With r²SCAN molecular dynamics, we obtain for the recoil ejection of SiF3 from the surface of initially bare Si(100), with buckled dimers (p(2×2)), then modified (added F: 16.9 per nm²) (kick along the outward normal to the group SiF3 as a whole, which has 1 Si-Si bond to the surface and whose Si lies 0.67 Å below the highest atom, 1.18 nm² cell at 0 K, one trajectory after a recoil of 4.183 eV) a magnetisation integrated within the SiF3 group's atomic spheres at t = 16.99 fs of 0.00 μ_B, a magnetisation integrated within the SiF3 group's atomic spheres at t = 39.57 fs of 0.00 μ_B, a magnetisation integrated within the SiF3 group's atomic spheres at t = 62.45 fs of 0.00 μ_B and a magnetisation integrated within the SiF3 group's atomic spheres at t = 98.41 fs of 0.36 μ_B.